{"formula": "Ti2AlN MAX phase(10-11) surface", "xc": "r²SCAN", "γ_surf [J m⁻²]": 2.09}
{"formula": "ZrZn2Sn(111) surface", "sg": "P4/mmm", "xc": "r²SCAN", "γ_surf [J m⁻²]": 1.09}
{"formula": "C14S4F8(100) surface", "sg": "P21/c", "xc": "r²SCAN+D4", "γ_surf [J m⁻²]": 0.08}
{"formula": "monoclinic sodium antimony disulfide(110) surface", "sg": "C2/c", "xc": "r²SCAN+rVV10", "γ_surf [J m⁻²]": 0.34}
{"formula": "omeiite (OsAs2)", "sg": "Pnnm", "case": "(001) facet", "xc": "r²SCAN", "γ_surf [J m⁻²]": 1.74}
{"formula": "Ruddlesden-Popper Sr3Fe2O6", "sg": "I4/mmm", "case": "(001) surface", "xc": "r²SCAN", "γ_surf [J m⁻²]": 0.74}
{"formula": "POClF2(201) surface", "sg": "Pnma", "xc": "r²SCAN+rVV10", "γ_surf [J m⁻²]": 0.12}
{"formula": "Ta5GaB2(211) surface", "sg": "I4/mcm", "xc": "r²SCAN", "γ_surf [J m⁻²]": 2.98}
{"formula": "defect chalcopyrite cadmium gallium telluride(101) surface", "xc": "r²SCAN+rVV10", "remark": "may be polar", "γ_surf [J m⁻²]": 0.54}
{"formula": "Li6O(AsO4)Br(110) surface", "sg": "F-43m", "xc": "r²SCAN", "γ_surf [J m⁻²]": 0.63}
{"formula": "orthorhombic sodium perchlorate(201) surface", "xc": "r²SCAN", "γ_surf [J m⁻²]": 0.19}
{"formula": "Zr2ZnAs(11-2) surface", "sg": "P21/m", "xc": "r²SCAN", "γ_surf [J m⁻²]": 1.50}
{"formula": "C12H7O3F(1-11) surface", "sg": "P-1", "xc": "r²SCAN+rVV10", "γ_surf [J m⁻²]": 0.18}
{"formula": "Ca6ZrS8", "sg": "Fm-3m", "case": "(311) surface", "xc": "r²SCAN", "γ_surf [J m⁻²]": 0.89}
{"formula": "Fe5Pt3", "sg": "Cmmm", "case": "(221) surface", "xc": "r²SCAN", "γ_surf [J m⁻²]": 1.93}
{"formula": "HfNb6Mo2(40-1) surface", "sg": "C2/m", "xc": "r²SCAN", "γ_surf [J m⁻²]": 2.48}